We ran GAM on HfNi<sub>6</sub>Ge<sub>6</sub> [#191] (+0.75% biaxial strain in the (0001) plane) and found that its theoretical E<sub>gap</sub> is 0.00 eV.